Within r²SCAN+rVV10 on rescaled r²SCAN geometries, N trapped at a vacancy of Ti in TiAl [P4/mmm] (remark: not checked against measurements; run without spin, though r2SCAN would give the crystal moments; a site further from the vacancy may bind it more) is found to have a log10 of the vacancy concentration per host atom required to trap 50% of the N at 100 °C of -1.4, a log10 of the vacancy concentration per host atom required to trap 50% of the N at 400 °C of -1.2 and a log10 of the vacancy concentration per host atom required to trap 50% of the N at 800 °C of -1.1.